a free-standing (111) film of 5 cation layers cut from polar orthorhombic (Pca21) ZrO2, polar axis c, 1×2 cell, with 3 × (F⁻ added on the positive face and O replaced by F on the negative face) per 92 Å² cell; PBEsol on r²SCAN+rVV10 geometries (remark: not checked against measurements); total energy of the corresponding bulk phase relative to the bulk m-phase (P21/c) 52.3 meV per cation; vacuum level offset ΔE_vac (positive polar face minus negative polar face) 0.34 eV
substrate-free ultrathin HfO2 film (polar orthorhombic Pmn21 parent phase, (011) orientation, 3 cation layers), orientation given for a 3.4 × 5.1 × 3.8 Å bulk cell, uncapped, face labels follow the film's initial, as-cut polarization; PBEsol on r²SCAN+rVV10 geometries (remark: not checked against measurements); total energy of the corresponding bulk phase relative to the bulk m-phase (P21/c) 115.1 meV per cation
unsupported (101) nanosheet comprising 4 cationic layers of orthorhombic Pca21-Hf0.5Zr0.5O2, polar direction c, Hf/Zr/Hf/Zr plane sequence, 1×2 slab cell, O²⁻ addition (positive face) and removal (negative face), 1 of each per 74 Å² cell; HSE06 on r²SCAN+rVV10 geometries (remark: not checked against measurements); total energy of the corresponding bulk phase relative to the bulk m-phase (P21/c) 66.5 meV per cation